1. barium iron silicide (BaFeSi3), (100)-oriented film, about 8 Å thick (on the ordered crystal's own axes), with Cu for the outermost Fe: LDA DOS within ~0.2 eV of E_F 0.504 states/eV per atom
2. Cu2SnCl6 (R3), sheet, 4 layers: HSE06+D3 (remark: doubtful) E_vac − E_CBM 4.6 eV
3. gold gallium tin antimonide (Au4GaSnSb2) (I4/mmm), (100) face, 5.6 Å film: LDA vacuum work function 4.7 eV
4. (100)-oriented GaAl2PSb2 surface (Imm2), 6.3 Å film: GW (G₀W₀@r2SCAN) calculated E_g 1.3 eV
5. BaIrIn2 (Cmcm), (001) surface, 8.1 Å film: BEEF-vdW (remark: doubtful: it includes the strain energy of another functional's geometry) specific surface energy 0.7 J/m^2
6. (11-20)-oriented InAlAsSb surface (R3m), 8.6 Å film: HISS (remark: doubtful: it includes the strain energy of another functional's geometry) specific surface energy 0.6 J/m^2
7. lanthanum cobalt nitride (LaCoN3) (P-1), (100) face, 12.1 Å film: SevenNet-0 (machine-learned potential) specific surface energy 0.4 J/m^2
8. (010)-oriented Sr5N2S2 surface (C2/m), 9.7 Å film: HISS calculated E_g (direct) 1.844 eV
9. SrTiNiAs2 (I-4m2), (100) surface, 5.9 Å film: PBEsol specific surface energy 1.4 J/m^2
10. intermetallic SrAg2Zn2 (P4/nmm): PET-OMat-S (machine-learned potential) bulk modulus K 49 GPa
11. hafnium tantalum niobium nitride (Hf2TaNb3N6) (P3m1), lead incorporated on the hafnium sublattice (Pb_Hf) (site 1 of 2), 1 in 8: HSE06 (remark: doubtful: the average over energy may be far from the value at the Fermi level itself, and can even change the other way) DOS within ~0.4 eV of E_F 0.206 states/eV per atom
12. Ca2GeS4 (Fddd): HSE06 calculated E_g (direct) 3.218 eV
13. intermetallic Ti2Pd2InGa (P-6m2): HSE06 DOS within ~0.4 eV of E_F 0.510 states/eV per atom
14. (11-20)-oriented intermetallic NiCu2Al surface (R3m), 7.9 Å film: r²SCAN mean nearest-neighbour (NN) spacing 2.401 Å, slab thickness between the outermost nuclei 6.929 Å, shortest interatomic distance 2.300 Å
15. calcium manganese iridium germanide (CaMnIrGe2) (I-4m2), (100) face, 4.0 Å film: r2SCAN+rVV10 magnetic moment 0.9 μB per atom
16. WSiC2 (R3m), neutral vacancy on the carbon sublattice (V_C) (4-fold site), 28-atom cell, from the pure elements: rev-vdW-DF2 (remark: doubtful: it includes the strain energy of another functional's geometry) formation enthalpy 0.4 eV